Computed values

- cubic diamond (carbon), pair made of a substitutional O impurity and a substitutional Be impurity, charge +1, spin 1/2, about Cs symmetry, nucleus: C with 4 C at 1.53 to 1.55 Å, 2.42 Å from the atom with the most spin: DD-PBE0 on HSE06 geometries ¹³C isotropic hyperfine parameter a_iso 14.2 MHz, axial component b of the carbon-13 hyperfine tensor (A∥ = a + 2b) 4.83 MHz, net unpaired spin inside the atomic Voronoi polyhedron 0.034 electrons
- 4H-silicon carbide, pair made of a Si vacancy and vanadium substituting for Si, 4H polytype, charge -1, spin 1, on the hexagonal site of Si and the quasi-cubic site of Si, about Cs symmetry, nucleus: C with 1 V at 1.77 Å and 2 Si at 1.84 Å, 3.41 Å from the atom with the most spin: PBEsol on HSE06 geometries ¹³C isotropic hyperfine parameter a_iso 0.42 MHz, axial component b of the carbon-13 hyperfine tensor (A∥ = a + 2b) 1.04 MHz, net unpaired spin inside the atomic Voronoi polyhedron 0.025 electrons